First-principles data

* Cs2CeSe2Cl2 [#139]: r²SCAN+rVV10 shifted to the HSE06 gap n_∞ 2.25, high-frequency dielectric constant ε_∞ 5.08, real refractive index (589 nm) 2.41, optical anisotropy Δn in the long-wavelength limit 0.596, birefringence (λ = 589 nm) 0.637, direct absorption onset at α = 1 μm⁻¹ 1.13 eV
* TiS2 [R-3m]: r²SCAN+rVV10 shifted to the HSE06 gap n_∞ 3.62, high-frequency dielectric constant ε_∞ 13.1, real refractive index (589 nm) 4.22, optical anisotropy Δn in the long-wavelength limit 1.100, birefringence (λ = 589 nm) 0.676, direct absorption onset at α = 1 μm⁻¹ 1.14 eV [measured: TiS2 (P-3m1): refractive index = 3.79 (at 589 nm, only one index listed), electronic permittivity = 13.7 (in the basal plane, infrared reflectivity)]
* Ba2GeS4 [#62]: r²SCAN+rVV10 shifted to the HSE06 gap n_∞ 2.24, high-frequency dielectric constant ε_∞ 5.04, real refractive index (589 nm) 2.34, optical anisotropy Δn in the long-wavelength limit 0.066, birefringence (λ = 589 nm) 0.073, Abbe coefficient 18
* RbK3Mo2O8 [#164]: r²SCAN shifted to the HSE06 gap n_∞ 1.72, high-frequency dielectric constant ε_∞ 2.95, real refractive index (589 nm) 1.75, optical anisotropy Δn in the long-wavelength limit 0.032, birefringence (λ = 589 nm) 0.034, Abbe coefficient 34
* Rb2Cu2MnCl6 [#12]: r²SCAN+U+rVV10 shifted to the HSE06 gap n_∞ 1.79, high-frequency dielectric constant ε_∞ 3.19, real refractive index (589 nm) 1.83, optical anisotropy Δn in the long-wavelength limit 0.042, birefringence (λ = 589 nm) 0.043, Abbe coefficient 26
* KLiBaF4 [#63]: r²SCAN shifted to the HSE06 gap n_∞ 1.49, high-frequency dielectric constant ε_∞ 2.21, real refractive index (589 nm) 1.50, optical anisotropy Δn in the long-wavelength limit 0.010, birefringence (λ = 589 nm) 0.010, Abbe coefficient 96
* C12H9F6N4P [#4]: r²SCAN+rVV10 shifted to the HSE06 gap n_∞ 1.65, high-frequency dielectric constant ε_∞ 2.73, real refractive index (589 nm) 1.69, optical anisotropy Δn in the long-wavelength limit 0.212, birefringence (λ = 589 nm) 0.237, Abbe coefficient 26
* YScOSe2 [P4/nmm]: r²SCAN shifted to the HSE06 gap n_∞ 2.68, high-frequency dielectric constant ε_∞ 7.19, real refractive index (589 nm) 2.94, optical anisotropy Δn in the long-wavelength limit 0.125, birefringence (λ = 589 nm) 0.255, direct absorption onset at α = 1 μm⁻¹ 1.62 eV